Calculations on the SiH adsorbate on Ir(211) with rev-vdW-DF2 yield a shortest bond from adsorbate Si to surface Ir of 2.44 Å and a Si-H bond length within the adsorbate of 1.50 Å.
Calculations on SiF2 adsorbate on IrSi(011) with Si termination, indexed with axes b < a < c with rev-vdW-DF2 yield a shortest bond from adsorbate Si to surface Ir of 2.32 Å and a F-Si bond length within the adsorbate of 1.61 Å.